DFT results

Task: estimate the DFT-r2SCAN result for CaGaF5 [P2_12_12_1, no. 19].
Answer: electron density of states mass 0.62 m_e, effective density of conduction states at 300 K 1.2e+19 per cm³, distance to the next conduction band 0.50 eV, hole mass 17 m_e, hole density of states mass 16 m_e and effective density of valence states at 300 K 1.6e+21 per cm³

Q: What does r²SCAN+U give for LaCeF6 [Amm2, no. 38]?
A: The electron density of states mass is 23 m_e, the effective density of conduction states at 300 K is 2.8e+21 per cm³, the distance to the next conduction band of its spin is 0.02 eV, the distance to the conduction bottom of the other spin is 0.87 eV, the hole density of states mass is 27 m_e and the effective density of valence states at 300 K is 3.6e+21 per cm³.

Task: estimate the r²SCAN+U+rVV10 result for RbZnNiCl6 [C2, no. 5].
Answer: electron density of states mass 10 m_e, effective density of conduction states at 300 K 8.4e+20 per cm³, distance to the next conduction band of its spin 1.82 eV, hole mass 14 m_e, hole density of states mass 15 m_e and effective density of valence states at 300 K 1.5e+21 per cm³

Task: estimate the DFT-r2SCAN result for Rb2AmTe3O12 [R-3m, no. 166].
Answer: electron density of states mass 6.1 m_e, effective density of conduction states at 300 K 3.7e+20 per cm³, distance to the next conduction band of its spin 0.01 eV, hole mass 9.0 m_e, hole density of states mass 6.4 m_e and effective density of valence states at 300 K 4.1e+20 per cm³

Q: What does DFT-r2SCAN give for BaZnH4 [I4_1/amd, no. 141]?
A: The electron density of states mass is 0.47 m_e, the effective density of conduction states at 300 K is 8.1e+18 per cm³, the distance to the next conduction band is 0.94 eV, the hole mass is 0.72 m_e, the hole density of states mass is 1.8 m_e and the effective density of valence states at 300 K is 6.1e+19 per cm³.

Task: estimate the r²SCAN+U result for Li3NiOF3 [P4/mmm, no. 123].
Answer: electron density of states mass 8.7 m_e, effective density of conduction states at 300 K 6.5e+20 per cm³, distance to the next conduction band of its spin 0.26 eV, hole mass 0.86 m_e, hole density of states mass 2.1 m_e and effective density of valence states at 300 K 7.5e+19 per cm³

Q: What does DFT-r2SCAN give for Sr7Zr(BO3)6 [R-3]?
A: The electron density of states mass is 1.8 m_e, the effective density of conduction states at 300 K is 6e+19 per cm³, the distance to the next conduction band is 0.15 eV, the hole mass is 8.8 m_e, the hole density of states mass is 16 m_e and the effective density of valence states at 300 K is 1.6e+21 per cm³.

Q: What does r²SCAN+rVV10 give for BiTeBr [P3m1, no. 156]?
A: The electron density of states mass is 0.26 m_e, the effective density of conduction states at 300 K is 3.4e+18 per cm³, the distance to the next conduction band is 0.78 eV, the hole mass is 0.85 m_e, the hole density of states mass is 1.6 m_e and the effective density of valence states at 300 K is 5e+19 per cm³.

Q: What does DFT-r2SCAN give for Mg2AlCr3S8 [R-3m, no. 166]?
A: The electron density of states mass is 5.1 m_e, the effective density of conduction states at 300 K is 2.9e+20 per cm³, the distance to the next conduction band of its spin is 0.01 eV, the hole mass is 4.0 m_e, the hole density of states mass is 10 m_e and the effective density of valence states at 300 K is 8e+20 per cm³.

Q: What does r²SCAN+rVV10 give for Ba5SiBi2 [Pnma, no. 62]?
A: The electron density of states mass is 1.5 m_e, the effective density of conduction states at 300 K is 4.7e+19 per cm³, the distance to the next conduction band is 0.00 eV, the hole mass is 1.2 m_e, the hole density of states mass is 2.1 m_e and the effective density of valence states at 300 K is 7.9e+19 per cm³.

Task: estimate the r²SCAN+U+rVV10 result for CsVBr3 [P63/mmc].
Answer: electron density of states mass 4.4 m_e, effective density of conduction states at 300 K 2.3e+20 per cm³, distance to the next conduction band of its spin 0.00 eV, hole mass 8.0 m_e, hole density of states mass 13 m_e and effective density of valence states at 300 K 1.2e+21 per cm³

Q: What does DFT-r2SCAN give for SrAl4S7 [Pmn2_1, no. 31]?
A: The electron density of states mass is 0.77 m_e, the effective density of conduction states at 300 K is 1.7e+19 per cm³, the distance to the next conduction band is 0.33 eV, the hole mass is 3.9 m_e, the hole density of states mass is 6.8 m_e and the effective density of valence states at 300 K is 4.4e+20 per cm³.